Computed values

crystal	space group	case	method	remark	energy per atom referenced to the I4mm-ordered phase with 40% unlike pairs [meV atom⁻¹]
Hf4Pd2AgAu5	I4mm	I4mm order with 50% unlike pairs	vdW-DF	doubtful: it includes the strain energy of another functional's geometry	-2.487